- reaction Ru(acac)2(CO)2* → Ru(acac)2(CO)* + CO* on Ru(10-15) precovered with 5.9 NH per nm², 1.69 nm² cell, acac: acetylacetonate: rev-vdW-DF2 (remark: this method missed its lab check on clean surfaces' barriers; the layer rearranges into a higher form than its reference, and a lower one may exist; the search may have missed a lower arrangement of the layer; the barrier may be far too high, as the top wasn't joined to the reactant; no saddle, as the path falls straight to the products) top of the proposed energy profile, referenced to the adsorbed reactant 0.37 eV, apparent barrier along the proposed path, referenced to the gas-phase reactant -1.86 eV
- loss of one H atom from adsorbed Ir(CH₂CHCH₂)₃ to the Ir(111) surface, leaving Ir(CH₂CHCH₂)₂(CH₂CHCH)* and H*, at a NH precoverage of 3.7 per nm², 1.61 nm² of surface per periodic cell: r²SCAN+rVV10//rev-vdW-DF2 (remark: the same calculation in rev-vdW-DF2 missed its lab check on clean surfaces' barriers; the layer rearranges into a lower form than its reference; counts from the reactant's rearranged layer; the top may be too high, as its layer is in a higher form than the reactant's; the search may have missed a lower arrangement of the layer; the barrier may be far too high, as the top wasn't joined to the reactant; the barrier may be too low, as DFT didn't follow the whole path; no saddle, as the path falls straight to the products) top of the proposed energy profile, referenced to the adsorbed reactant 0.56 eV
- decomposition of SiH₃CH₃* to SiH₂CH₃* + H* over silicon-terminated TaSi₂(101̄2) with preadsorbed iodine (6.5 atoms/nm²), 1.53 nm² of surface per periodic cell: r²SCAN+rVV10//rev-vdW-DF2 (remark: the same calculation in rev-vdW-DF2 missed its lab check on clean surfaces' barriers; the surface itself rearranges; an adsorbed state may be short-lived; the barrier may be far too high, as the path may not begin at the reactant's lowest pose; the layer rearranges into a higher form than its reference, and a lower one may exist; the search may have missed a lower arrangement of the layer; the barrier may be far too high, as the top wasn't joined to the reactant; getting through the layer probably has a higher barrier; no saddle, as the path falls straight to the products) top of the proposed energy profile, referenced to the adsorbed reactant 1.30 eV